Calculations on Ca₇Mg (Fm3̄m) with DFT (r2SCAN) yield a C_abs/V of a small sphere in water (400–700 nm) of 77 μm²/μm³ and a C_abs/V of a small sphere in water (700–1350 nm) of 5.2 μm²/μm³.

Calculations on Mo₈P₅ (Pm) with DFT (r2SCAN) yield an Im ε_inter at ħω = 0.5 eV of 88, an Im ε_inter at ħω = 0.75 eV of 62, an Im ε_inter at ħω = 1 eV of 46, an Im ε_inter at ħω = 1.25 eV of 39, an Im ε_inter at ħω = 1.5 eV of 32 and an Im ε_inter at ħω = 2 eV of 24.

Calculations on Ta₂ZnC (P6₃/mmc) with DFT (r2SCAN) yield an Im ε_inter at ħω = 0.5 eV of 45, an Im ε_inter at ħω = 0.75 eV of 47, an Im ε_inter at ħω = 1 eV of 36, an Im ε_inter at ħω = 1.25 eV of 30, an Im ε_inter at ħω = 1.5 eV of 26 and an Im ε_inter at ħω = 2 eV of 22.

With r2SCAN+rVV10, we obtain for In₂(N₂H₆)F₈·2H₂O (P1̄) a modulus of rigidity (G) of 21.6 GPa, a Young's modulus of 57.1 GPa, a Poisson's ratio (μ) of 0.32, a crystal density of 3.40 g/cm^3, a K of 47.3 GPa and an elastic anisotropy (universal index) of 1.5.